Calculated properties

According to HSE06 ΔSCF on r2SCAN geometries, an In atom (with a share of the trapped electrons; neighbours O at 2.09, 2.11, 2.17, 2.29 and 2.49 Å; nearest metal In at 2.72 Å; 2.26 Å from the defect) at an O vacancy holding one H (charge -1; as H on metal; the missing O was bonded to 2 In and 2 Zn; nearest metals In at 1.4 Å, In at 2.3 Å, Zn at 2.4 Å, Zn at 3.1 Å and Zn at 3.1 Å) in amorphous 2:1:3 indium-gallium-zinc oxide (remark: not checked against measurements; a learned potential made the glass; it may ionize in a larger cell; metals trap two of the electrons, and in HSE06 such forms are almost never as stable as charge +1; without the cell's charged background, about 0.2 eV higher per unit of positive charge) has a ΔBE(In 3d) relative to the In mean in the defect-free film of -0.80 eV. According to HSE06 ΔSCF on r2SCAN geometries, an In atom (with a share of the trapped electrons; neighbours O at 2.06, 2.20, 2.25 and 2.38 Å; nearest metal In at 2.92 Å; 1.62 Å from the defect) at an O vacancy with one H 4.1 Å away (charge -1; as H on metal; the missing O was bonded to 3 In and 1 Ga; the metals nearest to the vacant site are In at 1.6 Å, In at 1.7 Å, In at 2.5 Å, In at 3.3 Å and In at 3.4 Å) in amorphous 4:1:1 indium-gallium-zinc oxide (remark: not checked against measurements; a learned potential made the glass; it may ionize in a larger cell; metals trap two of the electrons, and in HSE06 such forms are almost never as stable as charge +1; without the cell's charged background, about 0.2 eV higher per unit of positive charge) has a ΔBE(In 3d) relative to the In mean in the defect-free film of -0.84 eV. At the HSE06 ΔSCF on r2SCAN geometries level, an In atom (neighbours O at 2.07, 2.10, 2.11, 2.22, 2.25 and 2.57 Å; nearest metal In at 3.05 Å) in amorphous In2O3 (a-In2O3) (sample 6, generated by quenching, no defect introduced) (remark: not checked against measurements; a learned potential made the glass) shows a ΔBE(In 3d) relative to the In mean in the defect-free film of -0.04 eV.